First-principles data

otherwise H-covered Si(001)-2×1, band of the Si-Si stretch of SiH2 bonded to Cl and Si (mixed with the motion of the slab's own bonds; one mode per cell) at the reacting site after the step SiH2Cl2(g) → SiH2Cl* + Cl* (at the two atoms of one dimer (bare Si and bare Si)), 2.4 nm² cell by r²SCAN+rVV10 (remark: the product may have lower forms) => d_avg of the bonds involved in the stretching mode 2.332 Å, Cartesian interatomic force constant along the bond 9.3 eV/Å², relative contribution of the named vibration to the band 51 %
alpha-cristobalite SiO2 (101) surface carrying 4.9 × 10¹⁴ single silanols/cm², band of the O-H stretch of hydrogen-bonded OH bonded to Si (one mode per cell) at the reacting site after the step O-HfCl3* + N2H4 → O-HfCl2(NHNH2)* + HCl (earlier: HfCl4 binds at O-H and loses Cl as HCl), in-plane cell area of 1.6 nm² by r²SCAN+rVV10 (remark: the product may have lower forms) => d_avg of the bonds involved in the stretching mode 0.986 Å, Cartesian interatomic force constant along the bond 37.6 eV/Å², d(H···N) 1.83 Å
β-Si3N4(0001) with 6.0 NH2 and 6.0 NH per nm², band of the antisymmetric N-H stretch of weakly hydrogen-bonded NH2 bonded to Si (one mode per cell) at the reacting site after the step N-H* + SiMe2(NMe2)2 → N-SiMe(NMe2)2* + CH4, 1.5 nm² cell by rev-vdW-DF2 (remark: the product may have lower forms) => d_avg of the bonds involved in the stretching mode 1.021 Å
hydroxylated m-HfO2(-111) surface (OH coverage: 2.3 nm⁻² terminal, 2.3 nm⁻² bridging), band of the O-H stretch of hydrogen-bonded OH bonded to two Hf (2 modes per cell) at the reacting site before the step O-H* + WF6 → O-WF5* + HF, in-plane cell area of 1.3 nm² by r²SCAN+rVV10 => d_avg of the bonds involved in the stretching mode 0.997 Å, Cartesian interatomic force constant along the bond 34.0 eV/Å², d(H···O) 1.73 Å
hydroxylated α-Al2O3(0001), with 15.3 bridging OH per nm², band of the O-H stretch of OH bonded to Hf (one mode per cell) at the reacting site after the step O-HfCl3* + H2O → O-HfCl2(OH)* + HCl (earlier: HfCl4 binds at O-H and loses Cl as HCl), 1.4 nm² cell by rev-vdW-DF2 (remark: the product may have lower forms) => d_avg of the bonds involved in the stretching mode 0.970 Å
diamond(111) with each topmost C atom bonded to one H atom, band of the symmetric Mo-O stretch of O bonded to Mo (one mode per cell) at the reacting site after the step C-H* + MoO2Cl2 → C-MoO2Cl* + HCl, in-plane cell area of 0.9 nm² by DFT (PBEsol) (remark: the product may have lower forms) => d_avg of the bonds involved in the stretching mode 1.687 Å
clean Si0.5Ge0.5(001)-2×1, band of the Ge-H stretch of GeH3 bonded to Si (one mode per cell) at the reacting site after the step GeH4(g) → GeH3* + H* (at the two atoms of one dimer (bare Si and bare Si)), 2.5 nm² cell by rev-vdW-DF2 (remark: the product may have lower forms) => d_avg of the bonds involved in the stretching mode 1.543 Å
bare Ru(0001) surface, band of the C-H stretch of CH3 bonded to N (the 4th highest in wavenumber of 5 such; 2 modes per cell) at the reacting site after the step Hf(NMe2)4 → Hf(NMe2)3* + NMe2*, in-plane cell area of 1.0 nm² by rev-vdW-DF2 (remark: the product may have lower forms) => d_avg of the bonds involved in the stretching mode 1.118 Å